NiIrCoRuSi$_8$ [P2/m] by DFT-r2SCAN (remark: doubtful: the cell and its end members may not have kept one structure) → ΔH$_{mix}$ relative to RuCo$_2$NiSi$_8$ (P2/m) and RuIr$_2$NiSi$_8$ (P2/m) -5.966 meV per atom